Within r2SCAN+rVV10, the (001) surface of Ta$_6$Mo$_5$Co (space group Immm) (6.7 Å thick) is found to have a magnetization M of 0.1 μB per atom.
Within HSE, Fe$_2$Co$_2$Ni (space group R3m) is found to have a magnetization M of 2.1 μB per atom.
plutonium(III) bromide (space group Cmcm) was studied in rVV10+SOC, where its magnetization M equals 1.2 μB per atom.
The (110) surface of ScInMnSe$_3$ (space group Cmcm) (11.1 Å thick) was studied in GGA-PBEsol (remark: not the ground state), where its magnetization M equals 0.8 μB per atom.
Within r2SCAN+rVV10, the (110) surface of Hf3MnIr2 (space group P4/mmm) (6.9 Å film) is found to have a magnetization M of 0.4 μB per atom.
Within r²SCAN, CrAl2 (space group I41/amd) is found to have a magnetization M of 0.9 μB per atom.
Within r²SCAN, the (110) surface of K$_2$Pd$_2$CoS$_4$ (space group Fmmm) (5.3 Å thick) is found to have a magnetization M of 0.3 μB per atom.
AgRh$_3$Ni$_5$ (space group Fmm2) was studied in r²SCAN, where its magnetization M equals 0.8 μB per atom.
The (110) surface of sodium nickelate (space group P2$_1$/c) (11.7 Å thick) was studied in r2SCAN+rVV10, where its magnetization M equals 0.2 μB per atom.
The (10$\bar{1}$1) surface of Ti$_2$Pd$_2$Sn (space group R$\bar{3}$m) (11.1 Å thick) was studied in GGA-PBEsol, where its magnetization M equals 0.2 μB per atom.
Within r²SCAN, the (100) surface of BaAgVTe$_3$ (space group P2$_1$/m) (7.8 Å thick) is found to have a magnetization M of 0.3 μB per atom.
Within rMGGAC, K$_2$MoOF$_5$ (space group I4mm) is found to have a magnetization M of 0.1 μB per atom.